First-principles data

Formula	System	Method	Remark	Result
slab model of the tetragonal HfO2 (112) surface (P42/nmc, free-standing, 8 cation layers)	indexed with a = 3.6 Å, b = 3.6 Å, c = 5.2 Å, coverage of 3 HF per 36 Å² on each surface	LDA on r2SCAN+rVV10 geometries	not checked against measurements; it may have no barrier to the lower form; only metastable	γ_surf (mean of both faces, relative to the crystal and free HF at 0 K) -1.1 J m⁻²; ΔE vs. bulk m-phase (P21/c) and free HF at 0 K -205.1 meV per cation; reaction energy per HF taken up by the bare film (negative if exothermic) -2.299 eV
a free-standing (100) film of 6 cation layers cut from polar orthorhombic (Pca21) ZrO2	polar axis c, with 2 HCl taken up on each face per 26 Å² cell	one-shot HSE06 on r2SCAN+rVV10 orbitals and geometries	not checked against measurements	γ_surf (mean of both faces, relative to the crystal and free HCl at 0 K) 0.0 J m⁻²; ΔE vs. bulk m-phase (P21/c) and free HCl at 0 K 59.9 meV per cation; energy of the uncleaved crystal above the bulk monoclinic phase (space group P21/c) 62.4 meV per cation; reaction energy per HCl taken up by the bare film (negative if exothermic) -1.110 eV
slab model of the monoclinic Hf0.5Zr0.5O2 (111) surface (P21/c, free-standing, 5 cation layers)	Hf/Zr alternating plane by plane, after adsorption of 3 H2O per side per 49 Å² cell	LDA on r2SCAN+rVV10 geometries	the same calculation in r2SCAN+rVV10 missed its lab check	γ_surf (mean of both faces, relative to the crystal and free H2O at 0 K) -0.2 J m⁻²; reaction energy per H2O taken up by the bare film (negative if exothermic) -1.818 eV